First-principles data

TaWSSe3 (space group P3m1)
functional: DFT (LDA)
remark: doubtful
near-Fermi-level density of states (DOS, window half-width ≈ 0.4 eV): 0.358 states/eV per atom

Y2AsPO8 (space group I-4m2)
functional: MACE-MPA-0+D3(BJ) (machine-learned potential)
E$_{form}$: -2.93 eV atom⁻¹

HfZrTi$_{2}$N$_{4}$ (space group I$\bar{4}$m2, #119), bismuth dopant on a titanium site (site 2 of 2), 1 in 8
functional: WC
near-Fermi-level density of states (DOS, window half-width ≈ 0.4 eV): 0.392 states/eV per atom

(10$\bar{1}$0)-oriented RuNiSi surface (space group P$\bar{6}$2m, #189), 5.8 Å film
functional: DFT (PBEsol)
calculated band gap E$_{g}$: 0.00 eV

PtCuSn2 (space group P-6m2), neutral Cu vacancy, 32-atom cell, from the pure elements
functional: DFT (PBE)
remark: doubtful: it includes the strain energy of another functional's geometry
formation energy: 0.26 eV

Zn6P3I2Br (space group P31m)
functional: PET-OMAD-S (machine-learned potential)
incompressibility: 31 GPa

HfCoNiSi$_{2}$ (space group P4/nmm, #129)
functional: r2SCAN+rVV10
remark: doubtful: it includes the strain energy of another functional's geometry
E$_{form}$: -0.76 eV atom⁻¹

(110)-oriented fluorite CdF$_{2}$ surface (space group Fm$\bar{3}$m, #225), 7.5 Å film
functional: HSE06@PBE
ionisation energy: 9.04 eV
measured: CdF2 (Fm-3m): ionisation energy = 11.7 eV (photoemission threshold, UPS)